First-principles data

tetragonal LiHf (P4/nmm)
functional: r2SCAN+SOC
remark: doubtful
average band velocity magnitude at E_F: 3.531 10⁵ m/s

cubic RhNb3 (Fm-3m)
functional: r2SCAN meta-GGA
remark: doubtful
average band velocity magnitude at E_F: 3.497 10⁵ m/s

tetragonal MgNb2Sc (P4/mmm)
functional: r2SCAN meta-GGA
average band velocity magnitude at E_F: 2.837 10⁵ m/s
Drude plasma energy ħω_p averaged over directions: 4.261 eV
ħω_p,ab: 4.375 eV
ħω_p,c: 4.023 eV
orientation-averaged ρλ product: 11.27 10⁻¹⁶ Ω m²
(ρλ)_ab: 10.44 10⁻¹⁶ Ω m²

tetragonal Li2PtCa (P4/mmm)
functional: GGA-PBEsol
remark: doubtful
average band velocity magnitude at E_F: 5.059 10⁵ m/s

tetragonal Ga2AgHf (P4/mmm)
functional: GGA-PBEsol
remark: doubtful
average band velocity magnitude at E_F: 7.056 10⁵ m/s

RhAuSn2 (P-3m1)
functional: HSE12
remark: doubtful
average band velocity magnitude at E_F: 11.41 10⁵ m/s

Ba2CoGa (R3m), on the lattice of Ba2PtGa
functional: HSE06 hybrid DFT
remark: doubtful
average band velocity magnitude at E_F: 2.581 10⁵ m/s

Zr2FeIn (P4/mmm)
functional: optB86b-vdW
remark: doubtful
average band velocity magnitude at E_F: 2.838 10⁵ m/s

L12 Pt3Ti (Pm-3m)
functional: BEEF-vdW
average band velocity magnitude at E_F: 2.203 10⁵ m/s

rhombohedral GaPtBa2 (R3m)
functional: r2SCAN+rVV10
remark: doubtful
average band velocity magnitude at E_F: 2.444 10⁵ m/s

hcp Ni (P63/mmc)
functional: WC+SOC
remark: doubtful
average band velocity magnitude at E_F: 1.981 10⁵ m/s

tetragonal ordered Mg0.5Cd0.5 (P4/mmm)
functional: AM05
remark: doubtful
average band velocity magnitude at E_F: 12.37 10⁵ m/s

cubic Pd3Co (Pm-3m)
functional: MVS
remark: doubtful
average band velocity magnitude at E_F: 2.213 10⁵ m/s

tetragonal CuIrNb2 (P4/mmm)
functional: MS2
remark: doubtful
average band velocity magnitude at E_F: 4.163 10⁵ m/s

hexagonal ZnRuLa (P-6m2)
functional: optB88-vdW
remark: doubtful
average band velocity magnitude at E_F: 3.285 10⁵ m/s

HfIrRh2 (P4/mmm)
functional: DFT-LDA
average band velocity magnitude at E_F: 4.402 10⁵ m/s